First-principles data

bare Ru(0001), reaction HfCp(NMe2)3 → C11H22HfN3* + H* (by C-H scission; HfCp(NMe2)3 = (cyclopentadienyl)tris(dimethylamido)hafnium) at a full inhibitor layer of HCOOH (bound by HCOOH → CHO2* + ½ H2; 7.6 per nm²), less one molecule per cell,, 1.57 nm² cell by r²SCAN+rVV10 (remark: an unconfirmed saddle; the inhibitors move aside, over an unknown barrier) => q_Bader of the reacting Ru atom at the transition state 0.06 e, q_Bader of the reacting C atom at the transition state 0.60 e, q_Bader of the reacting H atom at the transition state -0.15 e